Computed values

| Formula | Symmetry | Case | experiment | Method | EA [eV] |
|---|---|---|---|---|---|
| low cristobalite (silicon(IV) oxide) | - | (100) surface, 7.6-Å-thick slab | SiO2 (amorphous): electron affinity 0.9 eV (300 K, approximate) | HSE06 hybrid DFT | 1.82 |
| In₂GaP₂Sb(112̄0) slab | P3m1, No. 156 | 8.5-Å-thick slab | - | DFT (PBEsol) | 3.86 |
| diamond (carbon) | - | (110) surface, slab thickness 20.1 Å, H-passivated | - | revPBE+D3(BJ) | 0.96 |
| In₂GaAsP₂(010) slab | Cc, No. 9 | 18.5-Å-thick slab | - | DFT-LDA | 4.50 |
| In₂AlP₂Sb(100) slab | Imm2, No. 44 | 10.5-Å-thick slab | - | HSE06@PBE | 3.97 |
| HfO₂ (hafnium(IV) oxide) | Pca2₁, No. 29 | (100) surface, 10.4-Å-thick slab | HfO2 (phase not stated): electron affinity 2.7 eV | DFT (PBEsol) | 3.01 |
| HfGeO₄ (hafnium germanate) | Cmmm, No. 65 | (100) surface, 13.1-Å-thick slab | - | HSE06@PBE | 6.47 |
| rutile titanium(IV) oxide(110) slab | P4₂/mnm, No. 136 | 6.4-Å-thick slab | TiO2 (rutile, P42/mnm): electron affinity 4 eV (single crystal, derived from Au barrier height, assuming effective mass 9 m0, Au Schottky barrier) | PW91 | 4.90 |
| ordered Na₁.₅Li₁.₅Sb(112̄0) slab | P3m1, No. 156 | 7.6-Å-thick slab | - | HSE06@PBE | 2.50 |
| Cd₂HgZn₂S₅(112̄0) slab | R3m, No. 160 | 6.1-Å-thick slab | - | DFT (PBE) | 4.26 |
| ordered Sn₀.₅Ge₀.₅O₂(010) slab | Cmmm, No. 65 | 13.1-Å-thick slab | - | DFT-LDA | 6.84 |
| Ga₃As₂Sb(112̄0) slab | P3m1, No. 156 | 4.1-Å-thick slab | - | DFT (PBEsol) | 3.82 |